According to r²SCAN, Ag3AuZn4 in I4/mmm, tetragonal has an elastic stiffness C11 of 163 GPa, an elastic stiffness C12 of 69.8 GPa, an elastic stiffness C13 of 111 GPa, an elastic stiffness C33 of 110 GPa, an elastic stiffness C44 of 62.3 GPa and an elastic stiffness C66 of 21.0 GPa. According to r²SCAN, Cd3Tm in Cmcm, orthorhombic has an elastic stiffness C11 of 80.9 GPa, an elastic stiffness C12 of 54.1 GPa, an elastic stiffness C13 of 51.8 GPa, an elastic stiffness C22 of 105 GPa, an elastic stiffness C23 of 34.8 GPa and an elastic stiffness C33 of 129 GPa. At the r²SCAN level, La9In3O2 in P-3m1 shows an elastic stiffness C11 of 91.9 GPa, an elastic stiffness C12 of 32.6 GPa, an elastic stiffness C13 of 31.7 GPa, an elastic stiffness C33 of 83.9 GPa, an elastic stiffness C44 of 25.2 GPa and an elastic stiffness C14 of -1.0 GPa. According to r²SCAN, InNiZn2 in Cmcm, orthorhombic has an elastic stiffness C11 of 106 GPa, an elastic stiffness C12 of 89.5 GPa, an elastic stiffness C13 of 70.6 GPa, an elastic stiffness C22 of 139 GPa, an elastic stiffness C23 of 50.1 GPa and an elastic stiffness C33 of 127 GPa. According to r²SCAN, SrLaCuGe3 in Fmmm has an elastic stiffness C44 of 44.1 GPa, an elastic stiffness C55 of 53.6 GPa and an elastic stiffness C66 of 47.7 GPa. According to r²SCAN, La3Zn2Al9 in Immm has an elastic stiffness C11 of 147 GPa, an elastic stiffness C12 of 49.0 GPa, an elastic stiffness C13 of 35.2 GPa, an elastic stiffness C22 of 121 GPa, an elastic stiffness C23 of 51.4 GPa and an elastic stiffness C33 of 128 GPa. At the r²SCAN level, K4O12Zr5 in P-3m1, trigonal shows an elastic stiffness C11 of 244 GPa, an elastic stiffness C12 of 97.6 GPa, an elastic stiffness C13 of 81.0 GPa, an elastic stiffness C33 of 247 GPa, an elastic stiffness C44 of 42.0 GPa and an elastic stiffness C14 of 7.6 GPa. At the r²SCAN+rVV10 level, B2O16PdS4 in P-1, triclinic shows an elastic stiffness C45 of -3.4 GPa, an elastic stiffness C46 of 13.4 GPa and an elastic stiffness C56 of -3.1 GPa. At the r²SCAN level, ZnAl2Se2S2 in C2 shows an elastic stiffness C44 of 41.8 GPa, an elastic stiffness C55 of 18.5 GPa, an elastic stiffness C66 of 40.9 GPa, an elastic stiffness C15 of -1.9 GPa, an elastic stiffness C25 of -0.3 GPa and an elastic stiffness C35 of 0.4 GPa. At the r²SCAN level, La2MoO10Se2 in P-1, triclinic shows an elastic stiffness C11 of 115 GPa, an elastic stiffness C12 of 45.6 GPa, an elastic stiffness C13 of 53.4 GPa, an elastic stiffness C22 of 99.4 GPa, an elastic stiffness C23 of 43.6 GPa and an elastic stiffness C33 of 91.2 GPa. According to r²SCAN, IrLaO5 in P-1, triclinic has an elastic stiffness C11 of 101 GPa, an elastic stiffness C12 of 64.3 GPa, an elastic stiffness C13 of 33.4 GPa, an elastic stiffness C22 of 159 GPa, an elastic stiffness C23 of 52.0 GPa and an elastic stiffness C33 of 118 GPa. At the r²SCAN+rVV10 level, S3Zr in P21/m, monoclinic shows an elastic stiffness C11 of 111 GPa, an elastic stiffness C12 of 24.4 GPa, an elastic stiffness C13 of 11.9 GPa, an elastic stiffness C22 of 158 GPa, an elastic stiffness C23 of 18.9 GPa and an elastic stiffness C33 of 51.9 GPa. At the r²SCAN level, FLa2NSe in C2/m, monoclinic shows an elastic stiffness C11 of 90.9 GPa, an elastic stiffness C12 of 23.1 GPa, an elastic stiffness C13 of 38.1 GPa, an elastic stiffness C22 of 137 GPa, an elastic stiffness C23 of 58.5 GPa and an elastic stiffness C33 of 135 GPa. According to r²SCAN, Sb3Sn3Zr10 in P-62m, hexagonal has an elastic stiffness C11 of 163 GPa, an elastic stiffness C12 of 122 GPa, an elastic stiffness C13 of 45.4 GPa, an elastic stiffness C33 of 222 GPa and an elastic stiffness C44 of 25.5 GPa. According to r²SCAN+rVV10, AsBi2In2Sr2 in C2/m, monoclinic has an elastic stiffness C11 of 81.5 GPa, an elastic stiffness C12 of 10.1 GPa, an elastic stiffness C13 of 21.7 GPa, an elastic stiffness C22 of 67.8 GPa, an elastic stiffness C23 of 27.7 GPa and an elastic stiffness C33 of 61.2 GPa. According to r²SCAN, Cu2HgGeTeS3 in Cm has an elastic stiffness C11 of 118 GPa, an elastic stiffness C12 of 33.7 GPa, an elastic stiffness C13 of 55.5 GPa, an elastic stiffness C22 of 104 GPa, an elastic stiffness C23 of 58.4 GPa and an elastic stiffness C33 of 87.0 GPa.